compound; space group; system; theory; result
KBa3VSb4; P-43n; -; DFT-r2SCAN; "shear modulus G 13 GPa; Young's modulus 33 GPa"
orthorhombic Mg2CdAs2; Ibca, #73; -; DFT-r2SCAN; magnetic moment 0.00 μB/atom
monoclinic GeSi7As6; C2/m, #12; (201) surface plane; DFT-r2SCAN; surface energy 0.19 J/m2
trigonal La4O5Te; P-3m1, #164; -; DFT-r2SCAN; incompressibility 103 GPa
triclinic Rb7Th2Se8; P-1, #2; -; the Bethe-Salpeter equation (on r²SCAN's bands); "BSE binding energy of the lowest singlet exciton 1.294 eV; energy spacing from the lowest singlet exciton (S1) to the first nondark one 763 meV; exciton singlet–triplet splitting 561.3 meV"
tetragonal Mn5Sn7; I4mm, #107; (110) surface plane; DFT-r2SCAN; surface energy 0.84 J/m2
tetragonal CdZnGeSe4; I-4, #82; -; DFT-r2SCAN; V/N 25.6 Å³ per atom
orthorhombic Cu2Ag6Zn3Si2; Pmma, #51; -; DFT-r2SCAN; V/N 15.5 Å³ per atom
monoclinic AlSbO4; P2/c, #13; -; DFT-r2SCAN; "lattice thermal conductivity along the a axis at 300 K from the Boltzmann transport equation with r2SCAN 26.10 W m⁻¹ K⁻¹; lattice thermal conductivity along the b axis at 300 K (BTE, r2SCAN) 20.77 W m⁻¹ K⁻¹; c-axis lattice thermal conductivity at 300 K from the Boltzmann transport equation with r2SCAN 26.32 W m⁻¹ K⁻¹; phonon mean free path at 50% cumulative lattice thermal conductivity at 300 K (BTE, r2SCAN) 101.3 nm; mean κ_lat at 300 K with no phonon–isotope scattering (r2SCAN phonon BTE) 24.58 W m⁻¹ K⁻¹; four-phonon contribution to the total scattering rate of heat-carrying phonons at 300 K (BTE, r2SCAN) 1.6 %"
tetragonal AgAlSi2As4; I-4, #82; -; DFT-r2SCAN; "shear modulus G 40 GPa; Young's modulus 103 GPa"
orthorhombic Bi2BeO4; Fddd, #70; -; B3LYP; heat of formation -1.59 eV/atom
monoclinic CdBe2Te3; Cc, #9; -; r²SCAN+rVV10; V/N 25.8 Å³ per atom